First-principles data

Task: estimate the DFT (r2SCAN) result for an O atom (of a hydroxyl; neighbours Zn at 2.01 Å (which has 3 O), Ga at 2.03 Å (4 O), Zn at 2.07 Å (4 O); H at 1.015 Å; 1.01 Å from the defect) at interstitial H (charge -1; as a hydroxyl; nearest metals Zn at 2.4 Å, Zn at 2.5 Å, Ga at 2.6 Å, Zn at 2.7 Å and Ga at 2.9 Å) in a-GaZnO (Ga:Zn = 1:1) (remark: not checked against measurements; a learned potential made the glass; metals trap two of the electrons; without the cell's charged background, about 0.2 eV higher per unit of positive charge; with the core hole its sign may differ).
Answer: initial-state ΔBE(O 1s) vs. the O mean in the defect-free film 0.21 eV and change in the atom's initial-state O 1s binding energy on introducing the defect 0.00 eV

Q: What does DFT (r2SCAN) give for an O atom (bonded to 1 In and 2 Ga; 2.87 Å from the defect) at an O vacancy holding one H (charge -1; as H on metal; the missing O was bonded to 2 In and 2 Ga; nearest metals Ga at 1.6 Å, Ga at 1.7 Å, In at 2.5 Å, In at 2.9 Å and In at 3.5 Å) in amorphous In-Ga-Zn oxide (In:Ga:Zn = 3:2:1) (remark: not checked against measurements; a learned potential made the glass; metals trap two of the electrons, and in HSE06 such forms are almost never as stable as charge +1; includes a lasting rearrangement of the glass; without the cell's charged background, about 0.2 eV higher per unit of positive charge; with the core hole its sign may differ)?
A: The initial-state ΔBE(O 1s) vs. the O mean in the defect-free film is 0.15 eV and the change in the atom's initial-state O 1s binding energy on introducing the defect is -0.11 eV.

Q: What does DFT (r2SCAN) give for an O atom (bonded to 2 Ga and 2 Zn; 2.59 Å from the defect) at an O vacancy holding one H (charge -1; as H on metal; the missing O was bonded to 1 Ga and 3 Zn; nearest metals Ga at 1.6 Å, Zn at 1.8 Å, Zn at 2.1 Å, Zn at 2.7 Å and Ga at 3.2 Å) in amorphous Ga-Zn oxide (Ga:Zn = 1:5) (remark: not checked against measurements; a learned potential made the glass; metals trap two of the electrons, and in HSE06 such forms are almost never as stable as charge +1; without the cell's charged background, about 0.2 eV higher per unit of positive charge; with the core hole its sign may differ)?
A: The initial-state ΔBE(O 1s) vs. the O mean in the defect-free film is 0.01 eV and the change in the atom's initial-state O 1s binding energy on introducing the defect is 0.02 eV.

Task: estimate the DFT (r2SCAN) result for an O atom (neighbours Ga at 1.92 Å (which has 5 O), Zn at 2.03 Å (4 O), In at 2.19 Å (4 O), In at 2.27 Å (6 O); 2.66 Å from the defect) at an O vacancy holding two H (charge 0; as two H on metals; the missing O was bonded to 1 In, 1 Ga and 1 Zn; nearest metals Ga at 1.7 Å, Zn at 2.1 Å, In at 2.2 Å, Zn at 3.4 Å and Ga at 3.5 Å) in amorphous In-Ga-Zn-O (In:Ga:Zn = 2:1:2) (remark: not checked against measurements; a learned potential made the glass; with the core hole its sign may differ).
Answer: initial-state ΔBE(O 1s) vs. the O mean in the defect-free film 0.39 eV and change in the atom's initial-state O 1s binding energy on introducing the defect -0.29 eV

Q: What does DFT (r2SCAN) give for an O atom (bonded to 1 In and 2 Ga; 2.46 Å from the defect) at an O vacancy with one H 4.2 Å away (charge -1; as H on metal; the missing O was bonded to 2 In and 2 Ga; the metals nearest to the vacant site are In at 1.6 Å, Zn at 1.8 Å, Ga at 1.9 Å, Ga at 3.1 Å and Ga at 3.6 Å) in amorphous In-Ga-Zn-O (In:Ga:Zn = 2:3:1) (remark: not checked against measurements; a learned potential made the glass; it may ionize in a larger cell; metals trap two of the electrons, and in HSE06 such forms are almost never as stable as charge +1; without the cell's charged background, about 0.2 eV higher per unit of positive charge; with the core hole its sign may differ)?
A: The initial-state ΔBE(O 1s) vs. the O mean in the defect-free film is -0.37 eV and the change in the atom's initial-state O 1s binding energy on introducing the defect is -0.46 eV.

Task: estimate the DFT (r2SCAN) result for an O atom (bonded to 1 In and 2 Ga; 3.47 Å from the defect) at interstitial H (charge -1; as H on metal; nearest metals In at 1.8 Å, Ga at 2.5 Å, Ga at 2.8 Å, Ga at 2.9 Å and Ga at 3.0 Å) in a-InGaO (In:Ga = 2:1) (remark: not checked against measurements; a learned potential made the glass; usually not the lowest form at this charge; includes a lasting rearrangement of the glass; without the cell's charged background, about 0.2 eV higher per unit of positive charge; with the core hole its sign may differ).
Answer: initial-state ΔBE(O 1s) vs. the O mean in the defect-free film 0.52 eV and change in the atom's initial-state O 1s binding energy on introducing the defect 0.24 eV

Q: What does DFT (r2SCAN) give for an O atom (bonded to 1 In and 3 Zn; to 1 In and 4 Zn without the defect; 2.77 Å from the defect) at an O vacancy holding one H (charge -1; as H on metal; the missing O was bonded to 1 In and 3 Zn; nearest metals In at 1.7 Å, Zn at 1.9 Å, Zn at 2.0 Å, Zn at 2.2 Å and Zn at 3.1 Å) in amorphous In-Zn oxide (In:Zn = 1:3) (remark: not checked against measurements; a learned potential made the glass; it may ionize in a larger cell; metals trap two of the electrons, and in HSE06 such forms are almost never as stable as charge +1; without the cell's charged background, about 0.2 eV higher per unit of positive charge; with the core hole its sign may differ)?
A: The initial-state ΔBE(O 1s) vs. the O mean in the defect-free film is 0.22 eV and the change in the atom's initial-state O 1s binding energy on introducing the defect is 0.26 eV.

Q: What does DFT (r2SCAN) give for an O atom (bonded to 3 In and 1 Zn; 2.58 Å from the defect) at interstitial H (charge +1; as a hydroxyl; nearest metals In at 2.4 Å, In at 2.6 Å, Zn at 2.8 Å, In at 2.8 Å and In at 2.8 Å) in a-InZnO (In:Zn = 5:1) (remark: not checked against measurements; a learned potential made the glass; without the cell's charged background, about 0.2 eV higher per unit of positive charge; with the core hole its sign may differ)?
A: The initial-state ΔBE(O 1s) vs. the O mean in the defect-free film is 0.39 eV and the change in the atom's initial-state O 1s binding energy on introducing the defect is 0.23 eV.